We ran DFT-r2SCAN on Zr3SiO8 (P2/m) and found that its mean atomic volume is 12 A^3/atom.
We ran DFT-PBEsol on a (110) film of TlAs (around 9 Å in thickness) and found that its E_vac − E_CBM is 4.5 eV.
When a (11-20)-oriented MoTaC2 surface (P-6m2) (film 7.4 angstroms in thickness) is calculated with DFT-PBEsol, the E_vac − EF is 4.2 eV.
We ran DFT-r2SCAN on a (11-20)-oriented Al2GaInP4 surface (R3m) (film 5.9 angstroms in thickness) (remark: doubtful: it includes the strain energy of another functional's geometry) and found that its surface energy γ is 0.9 J/m².
We ran DFT-PBE on a (110) film of GaN (about 11 Å thick, with In for the outermost Ga) and found that its calculated smallest direct gap is 0.271 eV.
We ran DFT-r2SCAN on neutral V_Se in Th2N2Se (I4/mmm) (25-atom host supercell, chemical potentials taken from the elemental phases) and found that its E_form is 4.8 eV.
We ran DFT-PBE on a sheet of HfSSe (Cm) (1-layer slab) (remark: doubtful) and found that its CBM effective mass is 0.36 m₀.
We ran DFT-PBEsol on S_Cl in LaCsAsCl (R3m) (substitution level 1/7) and found that its unit-cell parameter a is 4.422 Å, its unit-cell edge length c is 24.43 Å, its mean distance between the dopant and its 3 nearest neighbours is 2.909 Å and its change in average atomic volume is -0.619 %.
When Ti4Ge2Ni5Si (C2) is calculated with BLYP, the calculated energy band gap is 0.0 eV.
When a sheet of Bi3Sb3Se3Te5S is calculated with DFT-r2SCAN (remark: doubtful), the ionization potential (IP) is 5.2 eV.
We ran DFT-PBEsol on pyrite CoS2 and found that its unit-cell parameter a is 5.394 Å. In experiments on CoS2 (Pa-3), a = 5.535 Å.
When a (100)-oriented VAlO4 surface (I-4m2) (film 5.5 angstroms in thickness) is calculated with DFT (LDA) (remark: doubtful: it includes the strain energy of another functional's geometry), the surface energy γ is 0.9 J/m².
We ran HSE06@PBE on a (0001)-oriented GaInO3 surface (R-3) (film 18.8 angstroms in thickness) and found that its ionization potential (IP) is 7.5 eV.
We ran revPBE on a (101)-oriented NiCoSi4 surface (P4/mmm) (film 6.2 angstroms in thickness) (remark: doubtful: the k-mesh, or the interpolation on it, may be too coarse) and found that its DOS within ~0.2 eV of EF is 0.222 states/eV per atom.
We ran DFT (LDA) on a (001)-oriented NiPd2RuGe2 surface (P-4m2) (film 6.5 angstroms in thickness) and found that its E_vac − EF is 4.9 eV.
We ran RPBE on a (100)-oriented ThCr2Si2-type Pd2LaAs2 surface (film 12.7 angstroms in thickness) (remark: doubtful: it includes the strain energy of another functional's geometry) and found that its surface energy γ is 0.8 J/m².
When a (110)-oriented OsLiBa2O6 surface (Fm-3m) (film 8.6 angstroms in thickness) is calculated with DFT-PBEsol, the mean nearest-neighbour distance is 2.054 Å, the extent of the slab's atomic coordinates along the surface normal is 8.183 Å and the minimum nearest-neighbour distance is 1.796 Å.
When Sb_Te (site 1 of 4) in Mo3WS4Te4 (P3m1) (substitution level 1/12) is calculated with rev-vdW-DF2, the unit-cell parameter a is 3.351 Å, the mean distance between the dopant and its 3 nearest neighbours is 2.778 Å and the change in average atomic volume is -0.356 %.
When neutral V_Ga (next to 4 P) in Ga2In3P3As2 (Imm2) (30-atom host supercell, chemical potentials taken from the elemental phases) is calculated with PET-OMat-S (machine-learned potential), the E_form is 3.9 eV.
When the (100) surface of FeB-type TiSi (Pnma) (9.8 Å film) is calculated with DFT-PBE, the surface energy γ is 2.3 J/m².
We ran DFT-PBE on neutral Li_Mg in MgLi2 (Cmcm) (36-atom cell, Li-rich growth conditions) and found that its E_form is 0.0 eV.
We ran DFT (LDA) on TaNbAl6 (C2/m) and found that its calculated energy band gap is 0.0 eV.
We ran HSEsol on a (110) slab of thorite (ThSiO4) (film 7.6 angstroms in thickness) and found that its calculated energy band gap is 5.6 eV.
When a (010)-oriented ScYN2 surface (C2/m) (film 6.6 angstroms in thickness) is calculated with DFT (LDA), the calculated energy band gap is 0.8 eV.